First-principles data

Within rev-vdW-DF2//r2SCAN+rVV10, the reaction Zn(CH3)2* → Zn(CH3)2(g) at the added Zn atom (originally bonded to 5 F) on ZnF2(110) with one added ZnF2 unit (1.65 nm² cell) (remark: not checked against measurements; a state may be metastable) is found to have a desorption energy of the etching product of 0.63 eV.
the HfCl4/monoclinic HfO2(-111) adsorption system, bare surface (coverage 0.76 per nm², intact) was studied in HSE06-D3//r2SCAN+rVV10 (remark: not checked against measurements; partly dissociated, with a bond stretched by over 18%), where its adsorption energy E_ads (negative = exothermic) equals -3.72 eV.